First-principles data

formula & case & functional & remark & result \\
\hline
2H-AlN & silicon–titanium complex (Si_Al–Ti_Al), charge 0, spin 1, about C1 symmetry, nucleus: Al with 4 N at 1.85 to 1.91 Å, 2.95 Å from the atom with the most spin & DD-PBE0 on HSE06 geometries & - & quadrupole coupling eQVzz/h of ²⁷Al 1.48 MHz; net spin on the atom (in its Voronoi cell) 0.017 electrons \\
α-Al2O3 & hafnium–vacancy complex (Hf_Al–v_Al), charge -3, spin 1/2, about C1 symmetry, nucleus: Al with 6 O at 1.81 to 2.03 Å, 3.57 Å from the atom with the most spin & r2SCAN on HSE06 geometries & the sign means little, as η is near 1 & quadrupole coupling eQVzz/h of ²⁷Al -4.62 MHz \\